First-principles data

We ran r²SCAN on an O atom (bonded to 3 In and 1 Zn; 3.31 Å from the defect) at an O vacancy holding two H (charge +2; as one H on metal and a hydroxyl; the missing O was bonded to 1 In, 1 Ga and 1 Zn; nearest metals Ga at 1.6 Å, Zn at 2.0 Å, Zn at 3.0 Å, In at 3.0 Å and In at 3.6 Å) in low-density a-InGaZnO4 (ρ = 5.24 g/cm³) (remark: such values missed their lab check; a learned potential made the glass) and found that its electric quadrupole coupling constant C_Q of the O-17 nucleus is 2.55 MHz and its quadrupole asymmetry parameter η is 0.69.
We ran rev-vdW-DF2 on incoming H atom adsorbed on Mo(110) with 8.0 O per nm² already on the surface (slab cell with a surface area of 1.12 nm²) and found that its d_min(H–Mo), adsorbate H to surface Mo is 1.91 Å.
When a Ga dangling bond back-bonded to three N atoms near the interface of Si3N4 on the polar faces of GaN (0.6 Å into the GaN from interface 1, the Ga face, (0001), of GaN against Si3N4, total charge +1, reaction: Ga-H + H on an anion → bare Ga + H2) is calculated with HISS (remark: one path at one site in one model; not checked against measurements), the initial-state energy relative to an isolated neutral dangling bond, gas-phase H2 and a hole at the valence-band maximum of GaN is -2.12 eV, the saddle-point energy referenced to the lone neutral dangling bond, a free H2 molecule and a hole at the GaN VBM is -1.66 eV and the FS energy vs. bare neutral DB, H2(g) and a hole at the GaN VB edge is -2.77 eV.
When Mg in an interstitial position (Mg(i)) in ferroelectric LiNbO3 (No. 161) is calculated with r²SCAN (remark: a lower state may be missing), the number of unpaired electrons per defect of charge +1 is 1.